r2SCAN+rVV10 predicts that Mg5P2Te2 in Pbam has a volume of 24.9 Å³ per atom.

r2SCAN+U gives TiVO3 in R-3 an incompressibility of 190 GPa.

HSE06 gives ReBr2Cl2 in Fdd2 a calculated smallest direct gap of 1.86 eV.

PBEsol+DMFT at 600 K with a fixed double counting predicts that FeSe2 in P-3m1 (double counting: fixed, kelvin: 600) has a percentage of magnetic-ion-derived states at the poorer edge of the DMFT gap E_g, reported as 0 if E_g is zero or set by a wide band of 0.00 %.